Pd2AuBi4 in #166, (10-11) facet, 11.8 Å film / hybrid DFT (HSE06) / work function Φ: 4.2 eV